DFT results

- hexagonal WO3 in P6/mmm: GGA-PBE structural energy difference relative to the Pbca form 32.01 meV per atom
- c-HfO2: MACE-MPA-0 (machine-learned potential) structural energy difference relative to the Pbca form 64.93 meV per atom